Calculated properties

Q: What does transition-state theory on r2SCAN+rVV10 give for the reaction O-H* + SnCl4 → O-SnCl3* + HCl on amorphous SiO2 with 4.1 OH per nm² (1.45 nm² cell, gas at 10 Pa) (remark: this method missed its lab check on sticking probabilities; a lower path may exist; one patch of a glass that a learned potential made; the slab has a lower form)?
A: The Arrhenius activation energy Ea with the adsorbed state as initial state, T = 250 °C is 0.57 eV, the log10 of the prefactor of the reaction from the adsorbed state in s⁻¹ at 250 °C is 11.8, the log10(k/s⁻¹) from the adsorbed state at 250 °C is 6.3, the decadic logarithm of the reverse reaction rate constant, k in s⁻¹, at 250 °C is 11.5 and the log10 of the fraction of impinging molecules that react at 250 °C is -4.3.